Compound, Space group, System, Theory, Remark, Result, expt.
Y2ZnSb, "Amm2, #38", -, PET-OMAD-S (machine-learned potential), -, Hill-averaged shear modulus G_H 36.54 GPa; VRH Young's modulus 91.86 GPa; polycrystalline Poisson's ratio ν (Hill average) 0.257; polycrystalline longitudinal sound velocity 4.256 km/s; polycrystalline shear wave velocity 2.434 km/s; Debye temperature (elastic) 277.0 K, -
CuZnHgBS4, "I-4, #82", -, SevenNet-l3i5 (machine-learned potential), -, Hill-averaged shear modulus G_H 28.14 GPa; VRH Young's modulus 74.70 GPa; single-crystal elastic constant C11 102.6 GPa; single-crystal elastic constant C12 61.49 GPa; single-crystal elastic constant C13 59.01 GPa; single-crystal elastic constant C33 87.80 GPa, -
ordered In0.5Al0.5P0.375As0.625, "Cm, #8", -, MACE-MPA-0 (machine-learned potential), -, Hill-averaged shear modulus G_H 29.87 GPa; VRH Young's modulus 78.52 GPa; polycrystalline Poisson's ratio ν (Hill average) 0.314; empirical-model Hv 4.511 GPa; polycrystalline longitudinal sound velocity 5.076 km/s; polycrystalline shear wave velocity 2.642 km/s, -
Hg3Zn3S5Se, "P3m1, #156", -, GGA-PBEsol, -, Hill-averaged shear modulus G_H 21.84 GPa; VRH Young's modulus 58.94 GPa; single-crystal elastic constant C11 90.95 GPa; single-crystal elastic constant C12 51.02 GPa; single-crystal elastic constant C13 46.35 GPa, -
ordered Cd0.75Hg0.25SnSe, "P3m1, #156", -, r²SCAN, -, Hill-averaged shear modulus G_H 8.80 GPa; VRH Young's modulus 21.32 GPa; single-crystal elastic constant C11 24.37 GPa; single-crystal elastic constant C12 4.08 GPa; single-crystal elastic constant C13 7.02 GPa; single-crystal elastic constant C33 26.68 GPa, -
Zr4PdAg, Cmmm, -, MACE-MPA-0 (machine-learned potential), -, Hill-averaged shear modulus G_H 37.73 GPa; VRH Young's modulus 102.2 GPa; polycrystalline Poisson's ratio ν (Hill average) 0.354; polycrystalline longitudinal sound velocity 4.651 km/s; polycrystalline shear wave velocity 2.209 km/s; Debye temperature (elastic) 269.3 K, -
ordered Na0.5Li0.5SnF3, "R3, #146", -, PET-MAD-S 1.6 (machine-learned potential), -, Hill-averaged shear modulus G_H 8.69 GPa; VRH Young's modulus 22.77 GPa; single-crystal elastic constant C11 44.05 GPa; single-crystal elastic constant C12 24.87 GPa; single-crystal elastic constant C13 7.49 GPa; single-crystal elastic constant C33 25.74 GPa, -
VMo, P4/nmm, 2 + 2 superlattice, PET-OMAD-S (machine-learned potential), -, Hill-averaged shear modulus G_H 58.63 GPa; VRH Young's modulus 161.1 GPa; polycrystalline Poisson's ratio ν (Hill average) 0.374; polycrystalline longitudinal sound velocity 5.806 km/s; polycrystalline shear wave velocity 2.603 km/s; Debye temperature (elastic) 361.9 K, -
HfSc2B6, "P6/mmm, #191", -, MACE-MPA-0 (machine-learned potential), -, Hill-averaged shear modulus G_H 193.0 GPa; VRH Young's modulus 449.5 GPa; single-crystal elastic constant C11 496.5 GPa; single-crystal elastic constant C12 67.44 GPa; single-crystal elastic constant C13 112.6 GPa; single-crystal elastic constant C33 431.7 GPa, -
Gd2Co2Si3Ge3, C2, -, MACE-MPA-0 (machine-learned potential), -, Hill-averaged shear modulus G_H 62.88 GPa; VRH Young's modulus 161.6 GPa; ω_max(Γ) of the simulation cell 383.1 cm⁻¹; alloy formation enthalpy from the I4mm parent compounds GdCoSi3 and GdCoGe3 21.24 meV per atom; polycrystalline Poisson's ratio ν (Hill average) 0.285; polycrystalline longitudinal sound velocity 5.389 km/s, -
Zr2TiIr2In3, "Amm2, #38", -, PET-OMat-S (machine-learned potential), -, Hill-averaged shear modulus G_H 56.84 GPa; VRH Young's modulus 147.8 GPa; polycrystalline Poisson's ratio ν (Hill average) 0.300; polycrystalline longitudinal sound velocity 4.420 km/s; polycrystalline shear wave velocity 2.363 km/s; Debye temperature (elastic) 291.6 K, -
NaLaHfSnO6, "R3, #146", -, SevenNet-l3i5 (machine-learned potential), -, Hill-averaged shear modulus G_H 63.24 GPa; VRH Young's modulus 164.3 GPa; single-crystal elastic constant C11 260.6 GPa; single-crystal elastic constant C12 116.4 GPa; single-crystal elastic constant C13 81.60 GPa; single-crystal elastic constant C33 179.2 GPa, -
BaCdO2, "P3_121, #152", -, BEEF-vdW, -, Hill-averaged shear modulus G_H 17.42 GPa; VRH Young's modulus 47.90 GPa; single-crystal elastic constant C11 93.99 GPa; single-crystal elastic constant C12 61.48 GPa; single-crystal elastic constant C13 45.07 GPa, -
In4AlP2N3, "Imm2, #44", -, GGA-PBEsol, -, Hill-averaged shear modulus G_H 44.15 GPa; VRH Young's modulus 116.3 GPa; ω_max(Γ) of the simulation cell 535.6 cm⁻¹; alloy formation enthalpy from the Imm2 parent compounds In4AlP5 and In4AlN5 143.7 meV per atom; polycrystalline Poisson's ratio ν (Hill average) 0.317; empirical-model Hv 6.667 GPa, -
ordered Rh2Ga0.5Al0.5Sn, "Pmmm, #47", -, MACE-MPA-0 (machine-learned potential), -, Hill-averaged shear modulus G_H 33.29 GPa; VRH Young's modulus 93.35 GPa; polycrystalline Poisson's ratio ν (Hill average) 0.402; polycrystalline longitudinal sound velocity 4.510 km/s; polycrystalline shear wave velocity 1.824 km/s; Debye temperature (elastic) 246.8 K, -
Ta6AgSn, "Pm-3, #200", -, SevenNet-0 (machine-learned potential), doubtful: the cell is unstable against strain in DFT, Hill-averaged shear modulus G_H 51.64 GPa; VRH Young's modulus 142.8 GPa; single-crystal elastic constant C11 266.3 GPa; single-crystal elastic constant C12 172.2 GPa; single-crystal elastic constant C44 54.97 GPa; polycrystalline Poisson's ratio ν (Hill average) 0.383, -
AlN, "Fm-3m, #225", -, DFT-LDA, -, Hill-averaged shear modulus G_H 241.3 GPa; VRH Young's modulus 560.9 GPa; single-crystal elastic constant C11 484.5 GPa; single-crystal elastic constant C12 172.8 GPa; single-crystal elastic constant C44 323.5 GPa; polycrystalline Poisson's ratio ν (Hill average) 0.162, "AlN (P63mc): shear modulus = 126 GPa (ceramic, hot-pressed), Poisson's ratio = 0.24 (ceramic, substrate material); AlN (hexagonal, P63mc): Young's modulus = 350 GPa (ceramic)"
Ta3Ti2, "I4/mmm, #139", -, PET-OMat-S (machine-learned potential), doubtful: it relaxed to a cell whose proportions differ from the given one's by over 8%, Hill-averaged shear modulus G_H 32.72 GPa; VRH Young's modulus 91.05 GPa; single-crystal elastic constant C11 171.0 GPa; single-crystal elastic constant C12 119.4 GPa; single-crystal elastic constant C13 125.5 GPa; single-crystal elastic constant C33 177.2 GPa, -
SrBa3S4, P4/mmm, -, PET-OMat-S (machine-learned potential), -, Hill-averaged shear modulus G_H 25.48 GPa; VRH Young's modulus 63.62 GPa; single-crystal elastic constant C11 74.27 GPa; single-crystal elastic constant C12 35.44 GPa; single-crystal elastic constant C13 16.86 GPa; single-crystal elastic constant C33 92.34 GPa, -
ordered Hf0.25Zr0.25Ti0.5N, "Cmmm, #65", -, PET-OMAD-S (machine-learned potential), -, Hill-averaged shear modulus G_H 151.3 GPa; VRH Young's modulus 381.4 GPa; polycrystalline Poisson's ratio ν (Hill average) 0.260; polycrystalline longitudinal sound velocity 7.501 km/s; polycrystalline shear wave velocity 4.272 km/s; Debye temperature (elastic) 644.6 K, -
GaAl2PAs2, "Imm2, #44", -, r²SCAN, -, Hill-averaged shear modulus G_H 48.28 GPa; VRH Young's modulus 120.5 GPa; polycrystalline Poisson's ratio ν (Hill average) 0.248; empirical-model Hv 7.290 GPa; polycrystalline longitudinal sound velocity 6.131 km/s, -
ordered Cs0.75Rb1.25S, "Pm, #6", -, GGA-PBEsol, -, Hill-averaged shear modulus G_H 4.40 GPa; VRH Young's modulus 12.01 GPa; polycrystalline Poisson's ratio ν (Hill average) 0.363; polycrystalline longitudinal sound velocity 2.369 km/s; polycrystalline shear wave velocity 1.098 km/s, -
ordered In0.8Ga0.2As, "I-4, #82", -, PET-OMat-S (machine-learned potential), -, Hill-averaged shear modulus G_H 27.07 GPa; VRH Young's modulus 68.85 GPa; single-crystal elastic constant C11 80.23 GPa; single-crystal elastic constant C12 31.84 GPa; single-crystal elastic constant C13 38.38 GPa; single-crystal elastic constant C33 74.99 GPa, -
VW2NbSi8, "P4/mmm, #123", -, PET-OMat-S (machine-learned potential), -, Hill-averaged shear modulus G_H 139.8 GPa; VRH Young's modulus 336.2 GPa; single-crystal elastic constant C11 298.3 GPa; single-crystal elastic constant C12 151.2 GPa; single-crystal elastic constant C13 98.45 GPa; single-crystal elastic constant C33 405.4 GPa, -
MgGeO3, "C2/m, #12", -, PET-OMAD-S (machine-learned potential), -, Hill-averaged shear modulus G_H 79.29 GPa; VRH Young's modulus 196.1 GPa; polycrystalline Poisson's ratio ν (Hill average) 0.237; polycrystalline longitudinal sound velocity 7.214 km/s; polycrystalline shear wave velocity 4.236 km/s; Debye temperature (elastic) 630.7 K, "MgGeO3 (ilmenite structure, R-3): longitudinal speed of sound = 7.97 km/s (polycrystal), transverse speed of sound = 4.21 km/s (polycrystal)"
Ca2Fe2Ge2C, "C2/m, #12", -, PET-OMat-S (machine-learned potential), -, Hill-averaged shear modulus G_H 48.75 GPa; VRH Young's modulus 119.6 GPa; polycrystalline Poisson's ratio ν (Hill average) 0.227; polycrystalline longitudinal sound velocity 5.314 km/s; polycrystalline shear wave velocity 3.157 km/s; Debye temperature (elastic) 405.3 K, -
Li4CuNBr2, "Immm, #71", -, HISS, -, Hill-averaged shear modulus G_H 20.65 GPa; VRH Young's modulus 52.30 GPa; polycrystalline Poisson's ratio ν (Hill average) 0.266; polycrystalline longitudinal sound velocity 4.486 km/s; polycrystalline shear wave velocity 2.532 km/s; Debye temperature (elastic) 325.6 K, -
CsKAuSb, "Ama2, #40", -, MACE-MPA-0 (machine-learned potential), -, Hill-averaged shear modulus G_H 6.47 GPa; VRH Young's modulus 17.16 GPa; ω_max(Γ) of the simulation cell 170.5 cm⁻¹; polycrystalline Poisson's ratio ν (Hill average) 0.326; polycrystalline longitudinal sound velocity 2.203 km/s; polycrystalline shear wave velocity 1.120 km/s, -
TiTa2NbC4, P4/mmm, -, SevenNet-l3i5 (machine-learned potential), -, Hill-averaged shear modulus G_H 171.3 GPa; VRH Young's modulus 431.4 GPa; single-crystal elastic constant C11 516.7 GPa; single-crystal elastic constant C12 245.3 GPa; single-crystal elastic constant C13 130.7 GPa; single-crystal elastic constant C33 643.8 GPa, -
Ca2CdP2, "P3m1, #156", -, PET-OMat-S (machine-learned potential), -, Hill-averaged shear modulus G_H 26.89 GPa; VRH Young's modulus 67.85 GPa; single-crystal elastic constant C11 88.60 GPa; single-crystal elastic constant C12 34.02 GPa; single-crystal elastic constant C13 34.08 GPa; single-crystal elastic constant C33 55.93 GPa, -
ScIn3Se4Te2, "Cm, #8", -, MACE-MPA-0+D3(BJ) (machine-learned potential), -, Hill-averaged shear modulus G_H 12.24 GPa; VRH Young's modulus 32.61 GPa; polycrystalline Poisson's ratio ν (Hill average) 0.332, -
V2Se5, "C2/c, #15", -, PET-OMat-S (machine-learned potential), -, Hill-averaged shear modulus G_H 24.01 GPa; VRH Young's modulus 63.16 GPa; ω_max(Γ) of the simulation cell 284.7 cm⁻¹; polycrystalline Poisson's ratio ν (Hill average) 0.315; polycrystalline longitudinal sound velocity 4.022 km/s; polycrystalline shear wave velocity 2.089 km/s, -